Crystal & Symmetry & System & Method & Remark & Highest optical phonon frequency at Γ [cm-1] \\
\hline
tetragonal Y$_{3}$Sc$_{2}$In$_{2}$N$_{7}$ & I4/mmm & - & SevenNet-l3i5 (machine-learned potential) & without LO-TO splitting & 584 \\
trigonal Ga$_{4}$Al$_{2}$PSb$_{5}$ & P3m1 & - & DFT-r2SCAN & without LO-TO splitting & 360 \\
Ga3P2As & I-4m2 & -3% biaxial strain in the (001) plane, other dimensions held & GFN1-xTB (tight binding) & without LO-TO splitting & 361 \\
tetragonal Pt$_{2}$AuCu$_{3}$ & P4/mmm & - & DFT (LDA) & without LO-TO splitting & 230 \\
orthorhombic TiIr & Cmmm & biaxial ε$_{∥}$ = -1.5%, (001) plane & MACE-MPA-0 (machine-learned potential) & without LO-TO splitting & 297 \\
orthorhombic BeZn$_{2}$S$_{2}$Te & Imm2 & - & DFT-PBEsol & without LO-TO splitting & 519 \\
trigonal Ni$_{2}$AuSn$_{2}$ & P3m1 & - & HSE12 & without LO-TO splitting & 241 \\
AgZnAlS3 & Cm & - & PET-OMAD-S (machine-learned potential) & without LO-TO splitting & 468 \\
orthorhombic Ge$_{2}$SiN$_{4}$ & Imma & - & DFT-PBEsol & without LO-TO splitting & 874 \\
rhombohedral vanadium diboride & R$\bar{3}$m & - & DFT-r2SCAN & without LO-TO splitting & 989 \\
Sn2Se3S & Fmm2 & on the lattice of Pb2Se3S & DFT-PBEsol & without LO-TO splitting & 336 \\
NaAlZrO4 & I-4 & - & DFT-PBEsol & without LO-TO splitting & 824 \\
tetragonal ordered NaIn$_{0.5}$Ga$_{0.5}$Te$_{2}$ & I$\bar{4}$2m & - & PET-OMat-S (machine-learned potential) & without LO-TO splitting & 206 \\
orthorhombic WRu$_{2}$Cu & Ama2 & - & MACE-MPA-0 (machine-learned potential) & without LO-TO splitting & 206 \\
MgSnF6 & R-3 & - & DFT-r2SCAN & without LO-TO splitting & 628 \\
Sn3Si5 & I-42m & - & GFN1-xTB (tight binding) & without LO-TO splitting & 465 \\